{"formula": "monoclinic HgBiSbF8", "sg": "Cm", "xc": "AK13", "mean clamped-ion dielectric constant": 2.778, "mean long-wavelength refractive index": 1.667}